r²SCAN+U with independent particles and r²SCAN+U's gap gives triclinic Ca4Ni3VP8O28 [P1] (gap: own, wavelength: 589, thickness: 500) an abs. coeff. (589 nm) of 0.00 per μm, a maximum theoretical power conversion efficiency (PCE) of a solar absorber layer 500 nm thick of 5.7 % and an independent-particle electronic dielectric constant of 3.04.
r²SCAN with independent particles and HSE06's gap gives CsNd2CuSe4 [Cmcm] (gap: HSE06, wavelength: 589, thickness: 500) an abs. coeff. (589 nm) of 0.86 per μm, a maximum theoretical power conversion efficiency (PCE) of a solar absorber layer 500 nm thick of 12.9 % and an independent-particle electronic dielectric constant of 6.22.
r²SCAN with independent particles and HSE06's gap predicts that triclinic Ba7Sr6HgO28 [P-1] (gap: HSE06, wavelength: 589, thickness: 500) has an abs. coeff. (589 nm) of 0.00 per μm, a maximum theoretical power conversion efficiency (PCE) of a solar absorber layer 500 nm thick of 2.0 %, an independent-particle electronic dielectric constant of 3.31 and a constringence of 28.8.